DFT results

Pt2Rh5 (R-3m), (0001) surface
functional: r²SCAN
remark: on (0001), next to Pt
transition-state energy for splitting H2 in r2SCAN: -0.02 eV
energy of H2's fragments side by side in r2SCAN: -0.51 eV

Ni2Cu2Zn3Sn (R-3m), (01-18) surface
functional: r²SCAN
remark: on (01−18), next to Cu and Ni, at a higher saddle than the lowest, with the bond at 1.25 Å
transition-state energy for splitting H2 in r2SCAN: -0.03 eV

Mg3Ni2Sn (Fd-3m), (100) surface
functional: r²SCAN
remark: on the second side of (100), next to Ni, at a higher saddle than the lowest, with the bond at 1.34 Å
transition-state energy for splitting H2 in r2SCAN: -0.24 eV

AsGaNi5Zn3 (Cm), (31-2) surface
functional: r²SCAN
remark: on the second side of (31−2), next to Ni, at a higher saddle than the lowest, with the bond at 1.14 Å
transition-state energy for splitting H2 in r2SCAN: -0.01 eV